DFT results

Compound; Case; Functional; Remark; Bond length averaged over cation layer 1 counting inward from the surface with the higher vacuum level E_vac [angstrom]; Bond length averaged over cation layer 2 counting inward from the surface with the higher vacuum level E_vac [angstrom]; Bond length averaged over cation layer 3 counting inward from the surface with the higher vacuum level E_vac [angstrom]; Bond length averaged over cation layer 4 counting inward from the surface with the higher vacuum level E_vac [angstrom]; Bond length averaged over cation layer 5 counting inward from the surface with the higher vacuum level E_vac [angstrom]
a free-standing (-111) film of 5 cation layers cut from monoclinic (P21/c) HfO2; with 4 H2O taken up on each face per 44 Å² cell; r2SCAN+rVV10; "not checked against measurements; some molecules are loosely bound and turn easily; sensitive to the arrangement of H"; 2.134; 2.125; 2.124; 2.124; 2.132